Crystal, Symmetry, Case, Method, Remark, Result
Ni₁₂Pd₂Pt, "C2/m, no. 12", -, MACE-MPA-0 (machine-learned potential), -, V/N 12 Å³/atom
Cs4TiGeCl12, R-3m, "neutral Cl vacancy (next to 1 Ti), 36-atom cell, from the pure elements", r2SCAN, doubtful: it includes the strain energy of another functional's geometry, defect formation energy 2.5 eV
STe₂Zn₃, "I4̄m2, no. 119", "(100) surface, 6.3 Å thin film", HSE06, -, calculated lowest direct bandgap 2.300 eV
Nb3MoCo2, Fmm2, "(110) surface, 4.2 Å film", PBEsol, -, E_surf 2.9 J/m²
lutetium niobate (LuNbO₄), "P2₁, no. 4", "(001) surface, 10.7 Å thin film", PBE, -, E_surf 1.7 J/m²
CGeSi₆, "Cm, no. 8", -, PBE, -, formation enthalpy 0.2 eV atom⁻¹
orthorhombic lithium thiogallate, -, "(100) surface, 16.4 Å thin film", PBE0@PBE, -, valence band maximum below the vacuum level 7.2 eV
Li₁₆Nb₂OP₈, "R3̄, no. 148", -, PBEsol, -, reciprocal of the direction-averaged inverse hole effective mass 1.181 m0
Br₃Fe₄P₃Sr₂, "Amm2, no. 38", -, PBEsol, -, formation enthalpy -0.6 eV atom⁻¹
AlGaIn₂N₄, "Cm, no. 8", -, r2SCAN, -, V/N 13 Å³/atom
merenskyite (palladium ditelluride), -, "(101̄0) surface, 10.6 Å thin film", PBE, -, average nearest-neighbor distance ⟨dNN⟩ 2.671 angstrom; height difference between the highest and lowest nuclei in the film 9.271 angstrom; shortest interatomic distance 2.668 angstrom
MoSi₄W, -, "(100) slab, approximately 8 Å in thickness, {001}-oriented with respect to the parent tetragonal axes", PBE+SOC, -, mean density of states in a window of roughly ±0.2 eV centred on EF 0.539 states/eV per atom